PBE0-1/3 gives InO8Rh3Sr2 [R3m] a Voigt–Reuss–Hill shear modulus of 26.79 GPa, a Young's modulus E in the Hill approximation of 75.44 GPa, an elastic stiffness constant C11 of 246.9 GPa, an elastic stiffness constant C12 of 115.3 GPa, an elastic stiffness constant C13 of 79.52 GPa and an elastic stiffness constant C33 of 202.3 GPa.
DFT-r2SCAN predicts that BaSrGe4Sb4 [P2/m] (remark: doubtful: it includes the strain energy of another functional's geometry) has a ΔHf of -0.32 eV/atom.
AM05 gives AlAu2CaMg [F222] an average volume per atom of 20.9 Å³/atom.
PET-OMAD-S (machine-learned potential) predicts that AgAu2In [P4/mmm] (remark: doubtful: it relaxed to a cell whose proportions differ from the given one's by over 8%) has a ΔHf of -0.11 eV/atom.
DFT-PBEsol gives BeLiO4V [I-4] ((100)-plane biaxial strain: +2.25%) a strain energy per atom of 4.101 meV atom⁻¹ and a mean in-plane stress (negative in compression) of 2.601 GPa.
DFT-PBEsol gives NaGaIn2I6 [R-3] (remark: without LO-TO splitting) a highest optical phonon frequency at Γ of 151 cm-1.
MACE-MPA-0 (machine-learned potential) gives BaCa2OSb2Sr [I4mm] a ΔHf of -1.69 eV/atom.
rVV10 predicts that InLuYZn [I4/mmm] (remark: doubtful: it includes the strain energy of another functional's geometry) has a ΔHf of -0.40 eV/atom.
DFT-r2SCAN gives Mo4Ru3W [I4/mmm] a density of 12.01 g/cm3, an average nearest-neighbour interatomic distance of 2.653 Å, a unit-cell parameter a of 4.499 Å, a unit cell dimension c of 11.89 Å and a mean distance d_avg of the 8 nearest atoms from the Mo site of 2.697 Å.
EAM (force field) gives Ag2Al5 [C2/m] a Voigt–Reuss–Hill shear modulus of 26.94 GPa, a Young's modulus E in the Hill approximation of 74.08 GPa, a Poisson's ratio (Voigt–Reuss–Hill average) of 0.375, a polycrystalline longitudinal sound velocity of 5.197 km/s, a polycrystalline shear wave velocity of 2.327 km/s and a Debye temperature ΘD from the average sound velocity of 305.7 K.
DFT-r2SCAN predicts that AuSr2 [I4/mcm] has a D(E) averaged from about 0.2 eV below to about 0.2 eV above EF of 0.772 states/eV per atom, an intraband plasma frequency ωp (isotropic average) of 3.601 eV, an ab-plane unscreened plasma frequency of 3.486 eV, a c-axis unscreened plasma energy of 3.820 eV, a direction-averaged ρλ of 19.52 10⁻¹⁶ Ω m² and a product of resistivity and electron mean free path in the ab plane of 20.30 10⁻¹⁶ Ω m².
DFT-PBEsol gives GeMg2Pt2Si3Sr2 [C2] a ΔHf of -0.67 eV/atom.
DFT-r2SCAN gives AuGa [I4_1/amd] a D(E) averaged from about 0.2 eV below to about 0.2 eV above EF of 0.397 states/eV per atom and an average vF of 8.304 10⁵ m/s.
G0W0+BSE predicts that hexagonal BN ([1-100] axis strained by +1.5%, remaining dimensions unchanged) has a ground-state direct-exciton binding energy of 0.841 eV, a lowest dipole-allowed exciton energy of 5.690 eV and a n_BSE(589 nm) of 2.121. In experiments on unstrained BN (hexagonal, P63/mmc), the exciton binding energy is 130 meV and the refractive index is 1.8.
PET-OMat-S (machine-learned potential) predicts that ordered Cs0.5Rb1.5Se [P-4m2] has a ΔHf of -1.06 eV/atom.
AM05 gives KAgO2 [C2/c] a computed E_gap of 1.24 eV.
rVV10 gives NbS2Se2Sn [P-6m2] (under 0.5 GPa pressure) a computed E_gap of 0.00 eV.
DFT-HSE06 predicts that Rh6ScZr [P4/mmm] has a computed E_gap of 0.00 eV.
DFT-r2SCAN predicts that AgCu3V6 [Amm2] has a Cu–neighbour distance averaged over the 13 closest atoms of 2.731 Å.
BLYP predicts that LiRuF6 [P312] (+1% biaxial strain in the (11-20) plane) has a net spin moment of 0.38 μB/atom.
DFT-r2SCAN predicts that As2BrIZn4 [I-4] (+1.6% (100) biaxial strain, out-of-plane dimension fixed) has an average nearest-neighbour interatomic distance of 2.499 Å, a minimum first-shell distance around I of 2.881 Å and a distance from iodine to the furthest atom in its first coordination sphere of 2.886 Å.
r2SCAN-L predicts that ordered In0.5Al0.5Si [P4/mmm] has an average volume per atom of 19.0 Å³/atom.
DFT-HSE06 predicts that AlB2GaN4 [Amm2] ((001)-plane biaxial strain: -0.8%) has a computed minimum direct band gap of 4.551 eV.
rVV10 gives C2Y3 [R-3m] a ΔHf of -0.35 eV/atom.
DFT-r2SCAN gives PbRh10Sn [C2/m] (under uniaxial strain of +1% in the [100] direction) a distance from rhodium to the furthest atom in its first coordination sphere of 2.822 Å and an average Poisson strain of -0.355 %.
optB88-vdW predicts that AsI6Li2Tl [R-3] has an average volume per atom of 37.7 Å³/atom.
DFT-r2SCAN predicts that Mg2PbSiAs4 [I-4] has an average volume per atom of 26.2 Å³/atom.
DFT-PBEsol predicts that VCo5 [Cmmm] (remark: doubtful) has a density of 9.121 g/cm3, an average nearest-neighbour interatomic distance of 2.432 Å, a unit-cell parameter a of 3.465 Å, a b of 10.47 Å, a unit cell dimension c of 3.468 Å and a mean distance d_avg of the 12 nearest atoms from the Co site of 2.455 Å.
PET-OMAD-S+D3(BJ) (machine-learned potential) gives Br5ClCs2Sn [I4mm] a ΔHf of -1.59 eV/atom.
r2SCAN+D3(BJ) gives Li2BeGeSe4 [I-4] a relative permittivity εr (electronic contribution, averaged over directions) of 5.475, a n∞ (orientational average) of 2.340 and a refractive index difference ne − no of 0.096.
DFT-r2SCAN predicts that HfO6Sc2Zn [R3] (remark: without LO-TO splitting) has a highest optical phonon frequency at Γ of 678 cm-1.
PET-OMAD-S (machine-learned potential) gives Pd3Pt [P-6m2] a ΔE (vs. Pm-3m phase) of 26.00 meV atom⁻¹.